DFT results

Crystal	Case	Theory	Remark	¹⁷O quadrupole coupling C_Q (eQV_zz/h) [MHz]
amorphous InGaZnO4 (cooled at 270 K/ps)	O atom (bonded to 2 In and 1 Zn; 3.36 Å from the defect) at an O vacancy (charge 0; the missing O was bonded to 1 In, 1 Ga and 2 Zn; nearest metals Zn at 1.8 Å, Ga at 1.9 Å, In at 2.0 Å, Zn at 2.5 Å and Zn at 3.7 Å)	LAK on r2SCAN geometries	such values missed their lab check; a learned potential made the glass	4.98